We ran PBEsol on C_{N} (next to 2 Ge and 2 Hf) in Ge₃Hf₃N₈ (space group Imm2) (12.5% C substitution) (remark: doubtful: the moment doesn't fit the electron count, so bands are partly filled on this k-mesh) and found that its total spin moment per cell is 0.652 μ_B and its maximum local spin moment is 0.214 μ_B.